Computed values

gaseous Hf(N(SiH3)2)(N(CH3)2)3
functional: ωB97X-D3(BJ)
electric dipole magnitude: 2.37 D

Ru(0001) (clean surface), reaction [C6H17N2Si]* + RuCp2 → C5H5* + [C6H17N2Si]Ru(C5H5)* (RuCp2 = bis(cyclopentadienyl)ruthenium) at a full inhibitor layer of bis(dimethylamino)dimethylsilane (bound by SiMe2(NMe2)2 → SiC6H17N2* + ½ H2; 1.9 per nm²), less one molecule per cell,, 10 Pa gas pressure, 1.57 nm² cell
functional: transition-state theory on r2SCAN+rVV10
remark: not checked against measurements; from a constrained structure, not a true saddle; the product can fall back, so it assumes a further step that takes 1 s; with estimated vibrations
log10 of net reaction events per site per second at 150 °C, disregarding competing reactions: -13.7
log10 of net reaction events per site per second at 250 °C, disregarding competing reactions: -13.7
log10 of net reaction events per site per second at 350 °C, disregarding competing reactions: -13.6

polar Pca2₁ phase of Hf₀.₅Zr₀.₅O₂ with 12.5 cat.% Ga and compensating vacancies on 3.12% of O sites, fully relaxed, one Hf₁₄Zr₁₄Ga₄O₆₂ special quasirandom structure (SQS), single-domain, x_1 along the long axis and x_3 along P, with P referenced to fluorite
functional: r²SCAN
remark: not checked against measurements; the polar phase is strongly distorted
C11: 297 GPa
C22: 361 GPa
C33: 365 GPa
C23: 124 GPa
C13: 86 GPa
C12: 115 GPa

Si(CH₃)₃(N(CH₃)₂) adsorbed on the Mo(110) surface
functional: r2SCAN+rVV10//rev-vdW-DF2
remark: the same calculation in rev-vdW-DF2 missed its lab check on binding energies
harmonic-oscillator adsorption free energy at 10 Pa, 200 °C: 0.07 eV
harmonic-oscillator adsorption free energy at 10 Pa, 300 °C: 0.36 eV
harmonic-oscillator adsorption free energy at 10 Pa, 400 °C: 0.65 eV

amorphous InGaZnO4 of low density (5.24 g/cm³), O atom (bonded to 1 In, 1 Ga and 1 Zn; 3.04 Å from the defect) at an O vacancy (charge 0; the missing O was bonded to 1 In and 2 Zn; nearest metals In at 1.7 Å, Zn at 1.7 Å, Zn at 2.9 Å, Ga at 3.1 Å and Ga at 3.3 Å)
functional: LAK on r2SCAN geometries
remark: such values missed their lab check; a learned potential made the glass
¹⁷O NMR quadrupolar coupling parameter C_Q: 3.79 MHz

a-InGaZnO (In:Ga:Zn = 2:1:2), O atom (neighbours Ga at 1.84 Å (which has 4 O), Zn at 2.09 Å (4 O), In at 2.23 Å (6 O), In at 2.30 Å (6 O)), pristine, quenched model 4, 1 eV broadening, energies calibrated against the measured ZnO peak
functional: LAK with a full core hole on r2SCAN geometries
remark: not checked against measurements; a learned potential made the glass
σ_peak (O K-edge absorption, 1st of 4 peaks): 1.06 Mb
X-ray absorption cross-section σ at the 2nd of 4 O K-edge peaks: 0.76 Mb
σ_abs at the 3rd of 4 O K-edge peaks: 0.58 Mb
O K-edge XAS peak cross-section (peak 4 of 4): 0.43 Mb

Ti-doped monoclinic ZrO₂ (P21/c) with 3.12% of cation sites substituted, σ = 0, single SQS configuration, Zr₃₁TiO₆₄
functional: LDA
remark: not checked against measurements
direction-averaged optical permittivity: 5.36

W native oxide, modeled as a-WO₃ with 4.1 OH/nm², reaction O-H* + HfCpCl3 → O-Hf(C5H5)Cl2* + HCl (HfCpCl3 = trichloro(cyclopentadienyl)hafnium), supercell area of 1.46 nm²
functional: rev-vdW-DF2//r2SCAN+rVV10
remark: not checked against measurements; one patch of a glass that a learned potential made
reaction energy from the separated reactants to the adsorbed products: -0.61 eV
net reaction energy with reactants and products at infinite separation: -0.55 eV
desorption energy of the gaseous by-product: 0.06 eV

rutile SnO₂, Sn vacancy defect (Vac_Sn), charge -1, spin 1/2, about C1 symmetry, nucleus: Sn with 6 O at 2.04 to 2.09 Å, 4.13 Å from the atom with the most spin
functional: HSE06
remark: the state is in doubt
net spin within the atom's Voronoi cell: 0.000 electrons
atomic d spin population ρd (PAW sphere): 0.001 electrons

dissociative ionization of gaseous BCl(NH₂)₂ to BCl(NH₂)⁺ + NH₂ + 2e⁻ by electron impact
functional: ωB97M-V//ωB97X-D3(BJ)
remark: not checked against measurements
minimum energy thermochemically required for the reaction at 0 K: 12.27 eV

gas-phase reaction SiH2Me2 → SiMe2 + H2
functional: r2SCAN-D4//PBE0-D3(BJ)
ΔH_rxn at 298 K: 246.0 kJ/mol

HCl/hydroxylated β-Ga₂O₃(010) (HCl coverage 0.7 nm⁻², initial terminal OH 5.8 nm⁻², initial bridging OH 5.8 nm⁻²), cell area 1.37 nm²
functional: r2SCAN+rVV10
remark: from a provisional projection
Cl-Ga ICOHP (avg.), added Cl attached to 1 Ga: -5.86 eV
mean ICOBI per Cl–Ga bond, added Cl with 1 Ga neighbors: 0.71

free-standing α-Al₂O₃(101̄0) slab (corundum, R3̄c) with 8 cation layers, bare slab, Miller indices for a 4.8 × 4.8 × 13.0 Å cell
functional: one-shot HSE06 on r2SCAN+rVV10 orbitals and geometries
remark: this method missed its lab check; the k-mesh can miss a band edge
mean bulk-based ionization potential (IP) of the top and bottom surfaces: 8.75 eV

shorted MIM structure with VN(001) plates and a (001)-oriented P4mm KNbO₃ insulator, 17 cation planes thick, ending in NbO2, rock-salt VN strained to fit the film, abrupt single-domain model
functional: PBEsol on r2SCAN+rVV10 geometries
remark: the same calculation in HSE06 missed its lab check; sensitive to the k-mesh; carriers spilled into the film in r2SCAN+rVV10, so barriers and fields reflect a pinned band edge, not the interface
Schottky barrier for electrons ΦBn (P away from the contact): -0.37 eV
electron Schottky barrier height with polarization pointing toward the interface: -0.39 eV
hole SBH at the interface on the tail side of the polarization vector: 1.91 eV
hole Schottky barrier height with polarization pointing toward the interface: 1.94 eV

dissociation of adsorbed CH₃CCHCCH₂ to adsorbed CH₂CCHCCH₂ and H on Sc/Si-terminated ScSi(010) (unit cell with c < a < b)
functional: r2SCAN+rVV10//rev-vdW-DF2
remark: not checked against measurements
energy of reaction with all species adsorbed separately: 0.09 eV

Ga₀.₇₅Sc₀.₂₅N in the NaCl (B1) structure containing 2.08% gadolinium on the metal sites, σ = 0, single SQS configuration, Ga₃₅Sc₁₂GdN₄₈
functional: r²SCAN
remark: not checked against measurements
cell parameter a: 4.320 Å